Simulation summary

Ca3YIn4 (P4/mmm) by r²SCAN => spectral width of the indefinite-permittivity range 0.00 eV, mean imaginary part of the interband dielectric function from 800 to 2500 nm 23
V(SO4)2Cl (C2/m) by r2SCAN+rVV10 => magnetic moment on the vanadium atom 0.85 μB, magnetic moment on the chlorine atom 0.82 μB
RbMnTiSe3 (P21/m) by r2SCAN+rVV10 => density-of-states mass of conduction electrons 2.8 m_e, Nc at 300 K 1.2e+20 cm⁻³, energy separation to the next conduction band of the same spin 0.00 eV, mh 4.8 m_e, density-of-states mass md* for holes 8.5 m_e, NV (300 K) 6.2e+20 cm⁻³
EuI2 (Pnma) by r2SCAN+rVV10 => number of 5d electrons per europium atom in filled states 1.3, number of 4f electrons per europium atom in filled states 7.0, europium 4f band centre (filled states only, valence band top at zero) -0.11 eV, number of 5p electrons per iodine atom in filled states 5.3, iodine 5p band centre (filled states only, valence band top at zero) -3.75 eV
Y3CoZn (P-1) by r²SCAN => average volume per atom 24.1 Å³ per atom
Ba3CrO6 (Cmc21) by r2SCAN shifted to the HSE06 gap => computed energy difference ΔE (absorption onset minus band gap) 0.22 eV, absorption threshold for vertical transitions at α = 10 μm⁻¹ 2.16 eV, linear absorption coefficient (direct transitions, 589 nm) 1.9 per μm, theoretical maximum power conversion efficiency of a 0.5 μm thick solar cell from direct absorption 20.1 %
CaNbPd6 (P4/mmm) by r²SCAN => spectral width of the indefinite-permittivity range 0.00 eV, mean imaginary part of the interband dielectric function from 800 to 2500 nm 22
BaCuGe (P213) by r²SCAN => wavelength at the reflectance minimum 650 nm, reflectance R(λ_dip) 44 %